Computed values

| compound | space group | functional | remark | result |
|---|---|---|---|---|
| orthorhombic Sn₃Ba₂Sb₆ | #62 | r2SCAN+rVV10 | - | ρ 6.11 g/cm³; decomposition energy (negative if stable) -7 meV/atom; atomisation energy per atom 3.40 eV/atom |
| tetragonal SnAlPt₆(111) | #123 | r2SCAN meta-GGA | perhaps lowered by a distortion | γ_surf 1.75 J m-2 |